Calculated properties

| Compound | Symmetry | Theory | Unscreened plasma frequency [eV] | Root mean square (RMS) electron velocity on the Fermi surface [×10⁵ m/s] | ρλ [×10⁻¹⁶ Ω m²] | Smallest intraband plasma frequency [eV] | Largest principal plasma frequency [eV] | Product of resistivity and electron mean free path along the most favourable axis [×10⁻¹⁶ Ω m²] |
|---|---|---|---|---|---|---|---|---|
| Ba3Ag4As4 | Immm | r2SCAN+rVV10 | 1.49 | 4.13 | 99.5 | 0.26 | 2.01 | 57.0 |
| V3MgRb2F12 | C2/m | r2SCAN+U | 0.61 | 1.01 | 162 | 0.03 | 1.06 | 55.5 |
| Ga3Ir4ZrLa2 | P-4m2 | r2SCAN meta-GGA | 2.66 | 3.23 | 23.1 | 2.20 | 2.86 | 19.6 |
| Ba4PtSeBr2 | P2/m | r2SCAN+rVV10 | 1.56 | 2.94 | 63.3 | 0.69 | 2.33 | 30.1 |